Within PET-OMat-S (machine-learned potential), GaCoOsHf in F-43m is found to have a bulk modulus of 191 GPa. Within HSE06+D3(BJ), AsBi4P in Cm is found to have a density of states within about 0.4 eV of the Fermi level of 0.101 states/eV per atom. InCdAgSe3 in Cm was studied in PBEsol, where its lowest optical phonon at the zone centre (negative if imaginary) equals 28.20 cm⁻¹, its mean lattice thermal conductivity at 300 K equals 1.817 W/(m K) and its mean lattice thermal conductivity at 300 K with a single isotope of each element equals 1.826 W/(m K). Ga4BAs5 in I-4m2 (on the lattice of Ga4BP5) was studied in HSE06, where its calculated smallest direct gap equals 1.017 eV. Zn4PbS3Se2 in C2/m was studied in r2SCAN, where its hole mass (harmonic mean over directions) equals 0.341 m_e. Within MACE-MPA-0 (machine-learned potential), NiCaCN in P4/nmm is found to have an elastic constant C44 of 77.01 GPa, a Poisson's ratio (Hill average) of 0.280, a longitudinal speed of sound in a polycrystal of 6.911 km/s, a transverse speed of sound in a polycrystal of 3.821 km/s and an elastic Debye temperature of 562.2 K. Cu4Zn2Si2Se5S3 in P1 was studied in r2SCAN, where its lattice constant a equals 6.297 Å, its lattice constant b equals 6.660 Å, its lattice constant c equals 7.584 Å, its density equals 4.867 g/cm³, its mean distance to the nearest neighbour equals 2.250 Å and its shortest distance from Cu to its first shell of neighbours equals 2.258 Å. Al4InSb5 in I-4 was studied in PBEsol+D3, where its formation energy equals -0.11 eV per atom. Within rev-vdW-DF2, Al4Rh2Pt in Cmmm is found to have a volume of 15.0 Å³ per atom. Within r2SCAN, RbKAgTiOF5 in Imm2 is found to have a formation energy of -2.93 eV per atom. Within PBEsol, MgNbPt2 in P4/mmm (remark: without LO-TO splitting) is found to have a highest zone-center phonon frequency of 302 cm⁻¹. Within EAM (force field), FeSi-type AlPt (+0.75% shear strain between [110] and [001]) (remark: without LO-TO splitting) is found to have a highest zone-center phonon frequency of 309 cm⁻¹. Within r2SCAN, KCsGe2F6 in Pm is found to have a formation energy of -2.63 eV per atom. PtRhWV in Pmmm was studied in mBEEF, where its formation energy equals -0.47 eV per atom. ScKRbF5 in Pmmm (on the lattice of RbKAlF5) was studied in r2SCAN, where its mean distance to the nearest neighbour equals 2.170 Å and its mean distance from the Sc site to its 6 nearest neighbours equals 1.947 Å. Within SevenNet-0 (machine-learned potential), Ga3InP3Sb in P3m1 (remark: without LO-TO splitting) is found to have a highest zone-center phonon frequency of 333 cm⁻¹.